We ran HSE06 hybrid DFT on LiCu4Zn4 [I4/mmm] and found that its volume per atom is 13.1 Å³ per atom. When YPdBi2 [P4/nmm] is calculated with r2SCAN meta-GGA, the volume per atom is 25.4 Å³ per atom. When RbWCl$_6$ [R$\bar{3}$m, No. 166] is calculated with DFT (PBEsol), the volume per atom is 27.4 Å³ per atom. When Nb2RuAl3 [P63/mmc] is calculated with r2SCAN meta-GGA, the volume per atom is 15.5 Å³ per atom. We ran rev-vdW-DF2 on Sb$_2$AsTe$_2$ [C2/m, No. 12] and found that its volume per atom is 29.9 Å³ per atom. When Cs$_2$PdH$_4$ [P4$_2$/mnm, No. 136] is calculated with DFT (PBEsol), the volume per atom is 23.2 Å³ per atom. We ran r2SCAN meta-GGA on Cu$_6$SbAsSe$_8$ [Amm2, No. 38] and found that its volume per atom is 22.3 Å³ per atom. When Cs$_3$RbHg$_4$ [P1, No. 1] is calculated with PET-MAD-S 1.6 (machine-learned potential), the volume per atom is 45.1 Å³ per atom. We ran optB88-vdW on NaZn$_2$AlSeS$_3$ [Cm, No. 8] and found that its volume per atom is 22.3 Å³ per atom. We ran DFT (PBEsol) on GdY$_3$Sc$_4$O$_{12}$ [Pm, No. 6] and found that its volume per atom is 12.1 Å³ per atom. When Cu$_8$TiPt$_2$ [Cm, No. 8] is calculated with EAM (force field), the volume per atom is 12.3 Å³ per atom. We ran HISS on Hf$_2$ZrRu$_3$Ge$_2$Si [Amm2, No. 38] and found that its volume per atom is 15.7 Å³ per atom.